First-principles data

HSE gives a sheet of Mn2AsPS6 (+6% biaxial strain in its plane) (remark: doubtful) a WF of 6.42 eV.

GGA-PBEsol gives a sheet of iron(II) selenide (+1.6% biaxial strain in its plane) (remark: doubtful) a WF of 4.42 eV.

LDA predicts that a sheet of MoTaS4 (on the lattice of MoReS4) has a WF of 6.13 eV.

GGA-PBEsol gives a sheet of zinc aluminum selenide (on the lattice of ZnAl2S4) (remark: doubtful) a WF of 3.17 eV.

GGA-PBEsol gives a sheet of NiSb2Te4 (+3% biaxial strain in its plane) a WF of 4.45 eV.

r²SCAN gives a sheet of titanium diselenide a WF of 5.42 eV.

GGA-PBEsol gives a sheet of LuTaS2Se2 (-0.5% biaxial strain in its plane) (remark: doubtful) a WF of 5.69 eV.

GGA-PBE gives a sheet of zirconium ditelluride (on the lattice of TiTe2) a WF of 4.70 eV.

revTPSS predicts that a sheet of germanium diselenide (+0.8% biaxial strain in its plane) has a WF of 5.70 eV.

GGA-PBEsol predicts that a sheet of C (-1% uniaxial strain in its plane, at right angles to a shortest lattice vector) (remark: doubtful) has a WF of 4.27 eV.

r²SCAN gives a sheet of MoSnS4 a WF of 5.88 eV.

GGA-PBE gives a sheet of ordered HfS0.5SeTe0.5 (+1.6% biaxial strain in its plane) a WF of 4.89 eV.

GGA-PBE predicts that a sheet of WS2 has a WF of 5.63 eV.

r²SCAN predicts that a sheet of HfTaSSe3 (remark: doubtful) has a WF of 5.03 eV.

GGA-PBEsol predicts that a sheet of Hf3TiTe8 has a WF of 4.82 eV.

MS2 predicts that a sheet of WMoTe4 has a WF of 4.53 eV.